Q: What does rev-vdW-DF2 give for H₂ on C₂H₅-precovered Ru(0001) (3.9 C₂H₅/nm²) (1.02 nm² cell) (remark: an adsorbed state may be short-lived)?
A: The nearest surface Ru distance from adsorbate H is 1.73 Å and the H–H bond distance in the adsorbate is 0.94 Å.